HSE06 ΔSCF on r2SCAN+rVV10 geometries run on F-terminated α-cristobalite SiO2(101) (4.9 F/nm²), surface Si atom (bonded to 3 O, and to N of the adsorbate; 1.8 Å below the adsorbate-free surface's top heavy atom) beside reacted ZrCp(NMe2)3 (split into C9H17FN2Zr (with F from the slab, with no bond to the surface) and C2H6N (on Si)), surface coverage 0.61 nm⁻² (remark: its lab check passed, but had no case like this; other products may be lower) finished: Si 2p3/2 binding energy (referenced to the vacuum level of the adsorbate-free surface, calibrated to one measured line) = 108.84 eV, ΔBE(Si 2p3/2) vs. the substrate peak = -1.00 eV
DD-r2SCAN + one-dimensional multiphonon theory with HSE06 coupling run on w-AlN, vacancy–sulfur complex (V_Al–S_N), N↑ − N↓ equivalent to 1 μB at q = -1 and 0 μB at q = -2 (remark: from an extrapolated curve; other routes probably dominate; such values missed their lab check badly, and real capture can be far faster) finished: direct nonradiative multiphonon hole capture cross section at T = 300 K, initial charge state -2 = 3.8e-23 cm²
HSE06 ΔSCF on r2SCAN+rVV10 geometries run on fluorinated wurtzite ZnO(10-10) slab, 11.9 F per nm², Cl atom (bonded to Mo) of intact adsorbed MoO2Cl2, surface coverage 0.75 nm⁻² (remark: its lab check passed, but had no case like this; the surface is metastable, as it has a lower form; partly dissociated, with a bond stretched by over 18%; at best metastable, as a reacted form is lower; a bond of the surface opens) finished: Cl 2p3/2 binding energy (referenced to the vacuum level of the adsorbate-free surface, calibrated to one measured line) = 205.32 eV
LAK on r2SCAN geometries run on a-In-Zn-O (cation ratio In:Zn = 1:3), O atom (bonded to 2 In and 2 Zn at 1.99 to 2.29 Å), melt-quench model no. 7, without defects (remark: such values missed their lab check; a learned potential made the glass) finished: ¹⁷O quadrupole coupling constant (C_Q) = 2.49 MHz
r²SCAN run on a-In-Zn-O (cation ratio In:Zn = 1:2), O atom (bonded to 2 In and 2 Zn; 3.35 Å from the defect) at interstitial H (charge +1; as a hydroxyl; nearest metals Zn at 2.3 Å, Zn at 2.4 Å, Zn at 2.6 Å, Zn at 2.6 Å and Zn at 2.6 Å) (remark: such values missed their lab check; a learned potential made the glass) finished: ¹⁷O quadrupole coupling constant (C_Q) = 2.52 MHz, asymmetry parameter η of the electric field gradient tensor = 0.64
PBEsol on HSE06 geometries run on monoclinic HfO2, tantalum–sulfur complex (Ta_Hf–S_O), charge -1, spin 1, on the O site with 3 Hf at a mean 2.08 Å, about C1 symmetry, nucleus: O with 3 Hf at 2.12 to 2.24 Å and 1 Ta at 2.16 Å, 2.16 Å from the atom with the most spin finished: ¹⁷O A_iso = 0.69 MHz, anisotropic part b of the ¹⁷O hyperfine interaction (A∥ = a_iso + 2b) = -2.69 MHz, nuclear quadrupole coupling constant of ¹⁷O = -0.93 MHz, Voronoi spin population of the atom = 0.082 electrons
r2SCAN+rVV10 run on clean m-WO3(001), etch step COF2(g) → COF (on 1 O) + F (on 1 W) (COF2 breaking its C-F bond), in-plane supercell area: 1.08 nm2 (remark: not checked against measurements) finished: ΔE‡ relative to the adsorbed state = 1.04 eV, transition-state energy relative to the separated reactants = 0.23 eV, barrier height for the reverse reaction = 0.93 eV, highest overall barrier between any state and a later state on the energy profile = 1.04 eV
LAK on r2SCAN geometries run on amorphous mixed oxide of indium, gallium and zinc in the atomic proportions 2:3:1, O atom (bonded to 2 In, 1 Ga and 1 Zn; 2.44 Å from the defect) at an O vacancy with one H 5.5 Å away (charge +1; as H on metal; the missing O was bonded to 1 In and 2 Ga; the metals nearest to the vacant site are Ga at 1.8 Å, Ga at 2.1 Å, In at 2.3 Å, Ga at 2.8 Å and Ga at 3.3 Å) (remark: such values missed their lab check; a learned potential made the glass) finished: ¹⁷O quadrupole coupling constant (C_Q) = -1.44 MHz
r2SCAN+rVV10 run on hydrogen interstitial (H_i) in the vicinity of the monolayer WS2/a-HfO2 interface, monolayer WS2, 0.4 Å from interface 2, O CN = 1 at q = +1, Hf CN = 1 at q = -1 (remark: one site in one model; the same calculation in HSE06 missed its lab check) finished: effective U for charge state 0 = -2.69 eV
r2SCAN+rVV10 run on isolated Ta adatom at the A-type step (square microfacet) of Ir(111) finished: adsorption energy difference between the foot of the step and the terrace (step minus terrace, negative if the step is favored) = -1.636 eV
transition-state theory on PBEsol with r2SCAN+rVV10's prefactor run on a single Al adatom on Ta(110) under 3% of biaxial compression (remark: not checked against measurements) finished: single-path hopping rate in the most favourable direction at 25 °C = 4.6e+07 s⁻¹, single-path hopping rate in the most favourable direction at 100 °C = 4.6e+08 s⁻¹, single-path hopping rate in the most favourable direction at 250 °C = 6.5e+09 s⁻¹, single-path hopping rate in the most favourable direction at 400 °C = 2.8e+10 s⁻¹
r²SCAN run on Ti5Si3 (P63/mcm, #193), helium interstitial migration, at the top of the highest barrier on the 3D diffusion pathway, 1 Ti and 2 Si neighboring He finished: closest He-Ti contact = 1.68 Å, closest He-Si contact = 2.00 Å, separation of the helium atom from the closest ideal He-neighboring titanium lattice site = 1.57 Å, He jump distance = 3.47 Å
r2SCAN+rVV10 run on NH2/NH-terminated β-Si3N4(0001) (6.0 NH2/nm², 6.0 NH/nm²), etch step (*N)2(*NH)Si(CH3) + HF(g) + H2O(g) → (*N)2SiF(CH3)···*NH2 + H2O(g) (HF adding across the Si-N back bond (to *NH), with H2O as the proton's relay), lateral cell size: 1.50 nm² (remark: not checked against measurements; a better way to the gas may need less) finished: desorption energy E_des of the volatile product = 0.75 eV
r2SCAN+rVV10//rev-vdW-DF2 run on step N2O* → NO* + N* on DMPD-precovered Ru(0001) (1.3 DMPD/nm²), 1.59 nm² cell, dmpd: 2,4-dimethylpentadienyl (remark: the same calculation in rev-vdW-DF2 missed its lab check on clean surfaces' barriers; the clean surface's value is doubtful; the clean surface's cell may differ in width) finished: difference in gas-referenced transition-state energy between the covered and clean surfaces (covered − clean) = -0.09 eV
TASK run on near-interface oxygen vacancy in a-SiO2/a-InGaZnO4, 1.5 Å deep in a-SiO2, measured from interface 2 (remark: one site in one model; shallow levels aren't counted; includes a wider rearrangement of the stack) finished: q for E_VBM ≤ EF ≤ E_CBM in a-InGaZnO4 = 2 e
G₀W₀@r2SCAN + r2SCAN relaxation energies run on ordered In0.25Al0.75P (P-43m, #215), hydrogen-for-phosphorus substitution (H_P), atomically ordered alloy (remark: a charge may not be stable; the host's gap may be too narrow; not converged with the cell's size; not checked against measurements) finished: (-/2-) defect level above the top of the valence band = 2.46 eV
LAK on r2SCAN geometries run on amorphous mixed oxide of indium, gallium and zinc in the atomic proportions 3:1:1, Ga atom (bonded to 4 O; to 5 O without the defect; 3.85 Å from the defect) at an O vacancy (charge +2; the missing O was bonded to 2 In and 2 Zn; nearest metals In at 2.0 Å, In at 2.2 Å, Zn at 2.6 Å, Zn at 2.9 Å and Zn at 3.1 Å) (remark: such values missed their lab check; a learned potential made the glass; includes a lasting rearrangement of the glass) finished: ⁷¹Ga quadrupole coupling constant (C_Q) = -30.4 MHz
HSE06 on r2SCAN+rVV10 geometries run on antiparallel-stacked InS bilayer (GaSe structure) in AbbA/CbbC stacking, sites labeled bottom to top, uppercase for anions and lowercase for cations (remark: not checked against measurements) finished: theoretical band-gap energy = 2.28 eV
optB88-vdW//rev-vdW-DF2 run on the reaction SiH3CH3* → CH3* + SiH3* on Si-terminated tetragonal MoSi2(112) precovered with 4.0 PF3 per nm², 1.24 nm² cell (remark: the same calculation in rev-vdW-DF2 missed its lab check on clean surfaces' barriers; the layer has a lower arrangement that the search missed; counts from the reactant's rearranged layer; the top may be too high, as its layer is in a higher form than the reactant's; the search may have missed a lower arrangement of the layer; only an estimate, as no saddle converged) finished: saddle-point energy with respect to the gaseous reactant = 1.57 eV
LAK with a full core hole on r2SCAN geometries run on a-In-Ga-O (cation ratio In:Ga = 1:5), O atom (neighbours Ga at 1.83 Å (which has 4 O), Ga at 1.89 Å (5 O), In at 2.14 Å (5 O)), quenched structure 4, no defects, broadening of 1 eV, energy axis shifted so the ZnO peak matches experiment (remark: not checked against measurements; a learned potential made the glass) finished: cross section at the 1st of 3 maxima in the O K-edge NEXAFS spectrum = 0.95 Mb, oxygen K-edge photoabsorption cross section at peak 2 of 3 = 0.93 Mb, σ_peak (O K-edge XAS, peak 3 of 3) = 0.58 Mb
r2SCAN ΔSCF on r2SCAN+rVV10 geometries run on clean Si(100)-p(2×2) with buckled dimers, surface Si atom (bonded to 3 Si, and to N of the adsorbate; 0.4 Å below the adsorbate-free surface's top heavy atom; one of 2 alike) beside intact adsorbed Hf(NEtMe)4, surface coverage 0.42 nm⁻² (remark: its lab check passed, but had no case like this) finished: Si 2p3/2 binding energy (referenced to the vacuum level of the adsorbate-free surface, calibrated to one measured line) = 104.69 eV, ΔBE(Si 2p3/2) vs. the substrate peak = 0.44 eV, initial-state term of ΔEB(Si 2p3/2) relative to the substrate line = 0.30 eV, final-state contribution to the Si 2p3/2 core-level shift relative to the substrate peak = 0.14 eV
rev-vdW-DF2 run on CH2 adsorbed on Al-terminated γ-TiAl(110) precovered with 10.2 CH3 per nm², 1.37 nm² cell (remark: the surface itself rearranges; the layer rearranges into a lower form than its reference; the layer has a lower arrangement that the search missed; may include a further rebuilding of the surface) finished: shortest C–Al bond length between adsorbate and surface = 2.06 Å, shortest C–Ti bond length between adsorbate and surface = 2.23 Å, shortest H–Ti bond length between adsorbate and surface = 1.96 Å, d_max(C-H) within the adsorbate = 1.15 Å
GGA-PBEsol run on Zn diffusion along the coincidence-site-lattice interface between Mo(110) and β-Si3N4(0001), 15:2 heterointerface supercell, azimuthal angle 19.5°, misfit strain of 3.6% and 1.5% accommodated in Si3N4 (remark: the same calculation in r2SCAN missed its lab check; an idealized interface) finished: migration energy of the Zn–vacancy pair on Mo sites along [-111] = 2.98 eV, migration energy of the Zn–vacancy pair on Mo sites along [1-12] = 2.98 eV, Zn interstitial/interstitialcy migration energy, [-111] direction = 3.18 eV, Zn interstitial/interstitialcy migration energy, [1-12] direction = 3.18 eV
r²SCAN run on cubic Sc2O3 (Ia-3, #206), aluminum-for-scandium substitution (Al_Sc), Sc site, CN = 6 (O), d_avg = 2.12 Å, M = 0 μB (q = 0), 1 μB (q = -1) (remark: one charge would lose its carrier to a band; such values missed their lab check) finished: Franck–Condon relaxation energy in charge state 0 after a vertical transition from charge state -1 = 1.11 eV, HR factor, q = 0, starting at the q = -1 geometry = 22, accepting-mode phonon energy ħΩ for charge state 0, along the 0/-1 configuration coordinate = 44 meV, accepting-mode phonon energy ħΩ for charge state -1, along the 0/-1 configuration coordinate = 38 meV, emission FWHM at 0 K for hole capture in charge state -1 = 0.61 eV